Calculated properties

Crystal	Space group	Case	Theory	Remark	Work function Φ [eV]
intermetallic LaZr$_2$Sn	Cmcm	(0 0 1) face, t$_{film}$ = 6.6 Å	HSE06	-	3.36
Mg2Ni3In	P63/mmc	(11-20) surface, 7.6 Å film	HSE06	-	3.74
Sc$_3$Se$_2$S	Immm	(0 0 1) face, t$_{film}$ = 17.1 Å	HSE06	-	3.01
AgS2	Pa-3	(001) surface, 15.3 Å film	HISS+SOC	doubtful	5.80